Calculated properties

Crystal  Case  Theory  Remark  Result
reaction Mo(CH2CHCH2)(Cp)* → Mo(Cp)* + CH2CHCH2* on Mo(110)  -  harmonic transition-state theory on RPBE//rev-vdW-DF2  -  log10 kf(200 °C) in s⁻¹ 8.2; log10 kf(300 °C) in s⁻¹ 9.1; log10 kf(400 °C) in s⁻¹ 9.7; base-10 logarithm of the per-site reverse rate constant in s⁻¹ at 300 °C and unit coverages 9.5
the reaction Rh(acac)2* + O* → Rh(acac)* + CH3C(O)2CHC(CH3)O* on Rh(111)  acac: acetylacetonate  harmonic transition-state theory on r2SCAN+rVV10//rev-vdW-DF2  the same calculation in rev-vdW-DF2 missed its lab check on barriers; close to its periodic image, so may depend on the cell's size; DFT didn't follow the whole path; the slab's lower magnetic state isn't used  log10(kf/s⁻¹) at 200 °C, per site at unit coverages -12.2; log10(kf/s⁻¹) at 300 °C, per site at unit coverages -7.4; log10(kf/s⁻¹) at 400 °C, per site at unit coverages -4.1; base-10 logarithm of the per-site reverse rate constant in s⁻¹ at 300 °C and unit coverages 7.6
surface reaction Ru(CH₂CHCHCH₂)* + O* ⟶ Ru(CH₂CHCHCH)* + OH* on the Ru(101̄5) slab  -  harmonic transition-state theory on optB88-vdW//rev-vdW-DF2  the same calculation in rev-vdW-DF2 missed its lab check on barriers  log10(kf/s⁻¹) at 200 °C, per site at unit coverages -5.5; log10(kf/s⁻¹) at 300 °C, per site at unit coverages -2.2; log10(kf/s⁻¹) at 400 °C, per site at unit coverages 0.1; base-10 logarithm of the per-site reverse rate constant in s⁻¹ at 300 °C and unit coverages -0.8
decomposition step of surface-bound cyclic C(CHCH)CHCHCHCH to cyclic C(CHC)CHCHCHCH plus adsorbed H on Ir(111)  -  harmonic transition-state theory on RPBE//rev-vdW-DF2  -  log10 kf(200 °C) in s⁻¹ 8.3; log10 kf(300 °C) in s⁻¹ 9.2; log10 kf(400 °C) in s⁻¹ 9.8; base-10 logarithm of the per-site reverse rate constant in s⁻¹ at 300 °C and unit coverages 8.8